Calculations on BaO$_{6}$Sb$_{2}$ [P4/mmm] (+2% (001) biaxial strain, out-of-plane dimension fixed) with r²SCAN yield a lowest optical phonon at the zone centre (negative if imaginary) of 118.0 cm⁻¹.
With PET-OMAD-S (machine-learned potential), we obtain for MoNi5 [Cmmm] a lowest optical phonon at the zone centre (negative if imaginary) of 173.3 cm⁻¹.
With AM05, we obtain for BaBiCu [P-6m2] a lowest optical phonon at the zone centre (negative if imaginary) of 72.41 cm⁻¹.
With PBEsol, we obtain for PdAgZnIn [F-43m] a lowest optical phonon at the zone centre (negative if imaginary) of 102.6 cm⁻¹.
With PBEsol+SOC, we obtain for Al$_{2}$AsIn$_{2}$P$_{3}$ [P3m1] a lowest optical phonon at the zone centre (negative if imaginary) of 41.58 cm⁻¹.
Calculations on AlAuIn$_{4}$Te$_{8}$ [P-42m] with PBEsol yield a lowest optical phonon at the zone centre (negative if imaginary) of 24.92 cm⁻¹, a mean lattice thermal conductivity at 300 K of 0.993 W/(m K), a lattice thermal conductivity across the c axis at 300 K of 1.158 W/(m K) and a mean lattice thermal conductivity at 300 K with a single isotope of each element of 0.998 W/(m K).
With PBEsol, we obtain for rhombohedral K2TlAsBr6 [R3] a lowest optical phonon at the zone centre (negative if imaginary) of 34.28 cm⁻¹, a mean electronic relative permittivity of 4.957 and a long-wavelength refractive index (mean over directions) of 2.227.
With r2SCAN+D3(BJ), we obtain for ClGeH$_{3}$ [Cmc2$_{1}$] (pressurized to 4 GPa) a lowest optical phonon at the zone centre (negative if imaginary) of 62.49 cm⁻¹.
Calculations on InN [F-43m] (+1.6% (001) biaxial strain, out-of-plane dimension fixed) with vdW-DF2 yield a lowest optical phonon at the zone centre (negative if imaginary) of 384.6 cm⁻¹.
With r²SCAN, we obtain for Mo$_{4}$NbZr [F-43m] a lowest optical phonon at the zone centre (negative if imaginary) of 164.6 cm⁻¹.
With PET-MAD-S 1.6 (machine-learned potential), we obtain for BaCaAu2Bi2 [P-3m1] a lowest optical phonon at the zone centre (negative if imaginary) of 33.08 cm⁻¹.
Calculations on LiCa4P3N6 [Im-3m] (on the lattice of LiCa4B3N6) with SevenNet-0 (machine-learned potential) yield a lowest optical phonon at the zone centre (negative if imaginary) of -327.6 cm⁻¹.
Calculations on F$_{5}$Se$_{2}$Si [C2/m] ([100]–[010] shear strain: +2.25%) with rVV10 yield a lowest optical phonon at the zone centre (negative if imaginary) of 50.09 cm⁻¹.
With HSE06, we obtain for AsGaLa$_{2}$Ni$_{2}$ [P-6m2] a lowest optical phonon at the zone centre (negative if imaginary) of 54.33 cm⁻¹.
Calculations on As$_{4}$MgSn$_{2}$Zn [I-4] (+2% (100) biaxial strain, out-of-plane dimension fixed) with PET-OMat-S (machine-learned potential) yield a lowest optical phonon at the zone centre (negative if imaginary) of 60.97 cm⁻¹.
Calculations on Al4SiC4 [P63mc] with r²SCAN yield a lowest optical phonon at the zone centre (negative if imaginary) of 84.61 cm⁻¹.
With rVV10, we obtain for AlCrS$_{3}$ [Cmc2$_{1}$] (in the CrAlSe$_{3}$ lattice) a lowest optical phonon at the zone centre (negative if imaginary) of 69.20 cm⁻¹.
With PBEsol, we obtain for Ni2STe [P-4m2] a lowest optical phonon at the zone centre (negative if imaginary) of 49.63 cm⁻¹.
Calculations on Cd$_{3}$MgPd$_{2}$ [P6/mmm] with PBEsol yield a lowest optical phonon at the zone centre (negative if imaginary) of -47.45 cm⁻¹.
Calculations on NiO$_{2}$Sb [C222$_{1}$] (ε = +3% along [100], all other strain components zero) with r²SCAN yield a lowest optical phonon at the zone centre (negative if imaginary) of -40.00 cm⁻¹.
Calculations on Lu2HfN3 [P-3m1] (on the lattice of Y2HfN3) with PET-OMat-S (machine-learned potential) yield a lowest optical phonon at the zone centre (negative if imaginary) of 85.84 cm⁻¹.
Calculations on GeHfTe [P4/nmm] with PBEsol yield a lowest optical phonon at the zone centre (negative if imaginary) of 77.32 cm⁻¹.
Calculations on GaTi$_{6}$Zn [Pm-3] with HSE06 yield a lowest optical phonon at the zone centre (negative if imaginary) of 149.4 cm⁻¹.
With r²SCAN, we obtain for As$_{4}$GaIn$_{4}$P [Imm2] (-1.6% axial strain in the [010] direction) a lowest optical phonon at the zone centre (negative if imaginary) of 44.94 cm⁻¹.